Task: estimate the PET-OMat-S (machine-learned potential) result for ordered PbS0.2Te0.8 [R-3m] (+2.25% biaxial strain in the (11-20) plane).
Answer: total energy per atom referenced to zero strain 6.609 meV per atom and average in-plane stress (σxx + σyy)/2 (tensile > 0) 1.321 GPa

Task: estimate the MACE-MPA-0 (machine-learned potential) result for La3YIn4 [P4/mmm] (+4.5% uniaxial strain along [100], other dimensions held).
Answer: total energy per atom referenced to zero strain 9.448 meV per atom and tension-positive uniaxial stress 2.098 GPa

Task: estimate the rev-vdW-DF2 result for VSCl [C2/m].
Answer: formation energy per atom -1.2 eV atom⁻¹

Q: What does DFT-LDA give for Ga2Te3 [I41md] (on the lattice of Al2Te3)?
A: The electron effective mass m* is 0.33 m₀.
When unstrained Ga2Te3 (α, cubic, F-43m) is measured, the electron mass is 0.39 m_e.